Simulation summary

Calculations on a vacant aluminum site in α-aluminum oxide in #167 with HSE06 (remark: v_Al can rearrange into a lower defect; another spin is within 0.1 eV) yield a μ_spin(q = 0) of 3 Bohr magnetons.